Computed values

Crystal & Symmetry & Theory & Unscreened plasma energy of free electrons [eV] & Least unscreened plasma energy over polarisations [eV] & Lowest plasmon [eV] & Plasmonic quality −ε1/ε2 at 633 nm & Sunlight absorbed by an opaque piece [%] & Daylight through a 10 nm film [%] \\
\hline
Hf$_{3}$Ru$_{2}$Au & P4/mmm, #123 & r²SCAN & 4.28 & 3.60 & 12.56 & 0.01 & 45 & 27 \\